DFT results

According to optB88-vdW, the Si_B defect in cristobalite-type BPO4 (I-4, no. 82) (1 in 5) has a net spin moment of the cell of 1 μB and a largest spin moment on one atom of 0.394 μB.